Calculated properties

crystal, space group, system, functional, remark, result
wurtz-stannite Cu2HgSiS4, -, "As incorporated on the Si sublattice, substitution level 1/4", SOGGA11, doubtful: it includes the strain energy of another functional's geometry, substitution energy E_sub 2.74 eV
WRu2Al, Fm-3m, -, r²SCAN, -, density of states within about 0.4 eV of the Fermi energy 1.034 states/eV per atom